Simulation summary

* orthorhombic Mg2CaZnO4 (space group Pmm2): RPA@r2SCAN (remark: doubtful: it includes the strain energy of another functional's geometry) energy of mixing ΔE_mix (reference states: MgZnO2 and MgCaO2, both in space group Pmmn) 35.21 meV per atom